compound; system; theory; remark; core-level O 1s binding-energy shift (relative to the mean line inside the amorphous SiO2 without the defect) [eV]; initial-state part of the O 1s shift (relative to the mean line inside the amorphous SiO2 without the defect) [eV]; final-state (screening) part of the O 1s shift (relative to the mean line inside the amorphous SiO2 without the defect) [eV]
(001)Si/SiO2 structure; "O atom (bonded to 1 Si at 1.62 Å and 1 Sb at 1.98 Å with an angle of 135°; bonded to the added Sb; 1.7 Å into the amorphous SiO2 from the interface) at a Si dangling bond (backed by three O) with Sb in place of the Si (charge 0; 3.0 Å into the amorphous SiO2 from the interface) in a stack"; PBEsol ΔSCF on HSE06 geometries; "atoms' shifts narrowly missed their lab check; one small model of the interface"; -1.49; -0.26; -1.23